Simulation summary

crystal, system, theory, remark, "log₁₀ of the net reaction rate per surface site (s⁻¹) at 150 °C, side reactions ignored", "log₁₀ of the net reaction rate per surface site (s⁻¹) at 250 °C, side reactions ignored", "log₁₀ of the net reaction rate per surface site (s⁻¹) at 350 °C, side reactions ignored", "log₁₀ of the net reaction rate per surface site (s⁻¹) at 450 °C, side reactions ignored"
amorphous SiO2 with 4.1 OH per nm², "reaction O-H* + InCp → O-In* + CpH (InCp = (cyclopentadienyl)indium), 1.45 nm² cell, gas at 10 Pa", transition-state theory on r2SCAN+rVV10, this method missed its lab check on sticking probabilities; one patch of a glass that a learned potential made; the adsorbed and transition states count from slightly different forms of the surface; the slab has a lower form, 1.6, 1.5, 1.4, 1.4